First-principles data

At the DFT (LDA) level, a FeSb₂(001) slab (Pnnm, #58) (film thickness 4.7 Å) (remark: doubtful) shows a surface energy per unit area of 1.22 J m⁻².
At the DFT (LDA) level, a WIrO₄(001) slab (P2₁/c, #14) (film thickness 10.4 Å) (remark: doubtful: it includes the strain energy of another functional's geometry) shows a surface energy per unit area of 1.39 J m⁻².